Simulation summary

Task: estimate the HSE06 result for ordered Cs0.5Rb0.5BrF(100) (space group I4mm) (10.4 Å thick film).
Answer: calculated VBM–CBM gap 3.39 eV

Task: estimate the PBEsol+U result for InNiO3 (space group R3c).
Answer: calculated VBM–CBM gap 0.00 eV

Task: estimate the HSE06 result for MgAg2SiS4 (space group I-42m).
Answer: calculated VBM–CBM gap 2.67 eV

Task: estimate the WC result for the (100) surface of Sc4TiN4 (space group I4/m) (13.9 Å film).
Answer: calculated VBM–CBM gap 0.00 eV

Task: estimate the HSEsol result for TaNb2W8(100) (space group C2/m) (7.8 Å thick film).
Answer: calculated VBM–CBM gap 0.00 eV

Q: What does HSE06 give for a (100)-oriented slab of TiIrAl2 (approximately 8 Å thick, with Si on the outermost Al sites)?
A: The calculated VBM–CBM gap is 0.00 eV.

Task: estimate the PBEsol result for HfZr2NbN4 (space group P4/mmm).
Answer: calculated VBM–CBM gap 0.00 eV

Task: estimate the HISS result for Pt2Ag(10-10) (space group P-3m1) (11.9 Å thick film).
Answer: calculated VBM–CBM gap 0.00 eV

Q: What does HSE06 give for a (010)-oriented slab of Pd6AuZn2 (~11 Å thick ({001} of the parent tetragonal lattice), outermost Pd replaced by Pt)?
A: The calculated VBM–CBM gap is 0.00 eV.

Q: What does MS1 give for YCuS2 (space group P3m1)?
A: The calculated VBM–CBM gap is 1.62 eV.

Q: What does PBEsol+DMFT give for Sc2NiAl(110) (space group P4/mmm) (4.5 Å thick film)?
A: The calculated VBM–CBM gap is 0.00 eV.

Task: estimate the r²SCAN+SOC result for the (10-10) surface of Y3ZnGa3Ge2 (space group P-62m) (12.2 Å film).
Answer: calculated VBM–CBM gap 0.00 eV

Task: estimate the HSE06 result for K2Ag2GeSe4(010) (space group Fddd) (13.7 Å thick film).
Answer: calculated VBM–CBM gap 2.26 eV
Measurements on bulk K2Ag2GeSe4 (orthorhombic) find a band gap of 2.0 eV.

Q: What does HSE06 give for the (110) surface of Sc2Zr3C4 (space group C2/m) (12.5 Å film)?
A: The calculated VBM–CBM gap is 0.00 eV.

Q: What does HSE06 give for the (110) surface of Sn2Zr3Se8 (space group C2/m) (20.0 Å film)?
A: The calculated VBM–CBM gap is 1.31 eV.

Task: estimate the PBEsol result for a (110)-oriented slab of GaAlGe (film thickness ~11 Å, plane indexed on the ordered lattice, In replacing the outermost Al atoms).
Answer: calculated VBM–CBM gap 0.00 eV